Cd3Hg2S4Se (I-4m2), (100) surface, 4.2 Å film / DFT-LDA / electron affinity: 4.2 eV